{"compound": "GaN", "system": "gallium-site iron next to gallium-site cadmium, charge-state-specific ground-state geometry", "method": "DFT-HSE06", "remark": "not checked against measurements", "shift of the defect formation energy on -1.5% hydrostatic volume change, q = -1, Fermi level pinned at the valence band maximum [meV]": 180, "shift of the defect formation energy on +1.5% hydrostatic volume change, q = -1, Fermi level pinned at the valence band maximum [meV]": -176, "strain-induced shift in formation energy under -2% in-plane biaxial strain on (001), q = -1, EF = E_VBM [meV]": 310, "strain-induced shift in formation energy under +2% in-plane biaxial strain on (001), q = -1, EF = E_VBM [meV]": -480, "formation energy at -1% strain under [100] uniaxial stress relative to the unstrained crystal, charge state -1, energetically most favourable orientation, Fermi level at the valence band maximum [meV]": 14, "formation energy at +1% strain under [100] uniaxial stress relative to the unstrained crystal, charge state -1, energetically most favourable orientation, Fermi level at the valence band maximum [meV]": -96}
{"compound": "monoclinic HfO2", "system": "hafnium-site tantalum next to oxygen-site sulfur, charge-state-specific ground-state geometry", "method": "DFT-HSE06", "remark": "the supercell may bias an open shell's anisotropy; not checked against measurements", "ΔEf (q = 0) at a hydrostatic volume change ΔV/V0 = -1.5% [meV]": 43, "ΔEf (q = 0) at a hydrostatic volume change ΔV/V0 = +1.5% [meV]": -69, "strain-induced shift in formation energy under -2% in-plane biaxial strain on (001), charge state q = 0 [meV]": 510, "strain-induced shift in formation energy under +2% in-plane biaxial strain on (001), charge state q = 0 [meV]": -481, "strain-induced shift in formation energy for charge state q = 0, uniaxial stress along [100], ε = -1% [meV]": 14, "strain-induced shift in formation energy for charge state q = 0, uniaxial stress along [100], ε = +1% [meV]": -23}
{"compound": "4H-SiC", "space_group": "#186", "system": "silicon-site scandium next to silicon-site magnesium, charge-state-specific ground-state geometry", "method": "DFT-HSE06", "remark": "the spin is unsure; not checked against measurements", "ΔEf (q = 0) at a hydrostatic volume change ΔV/V0 = -1.5% [meV]": 370, "ΔEf (q = 0) at a hydrostatic volume change ΔV/V0 = +1.5% [meV]": -366, "strain-induced shift in formation energy under -2% in-plane biaxial strain on (001), charge state q = 0 [meV]": 897, "strain-induced shift in formation energy under +2% in-plane biaxial strain on (001), charge state q = 0 [meV]": -1011, "change in defect formation energy at -1% strain under uniaxial stress along [100] for charge state 0, most favorable orientation [meV]": 177, "change in defect formation energy at +1% strain under uniaxial stress along [100] for charge state 0, most favorable orientation [meV]": -205}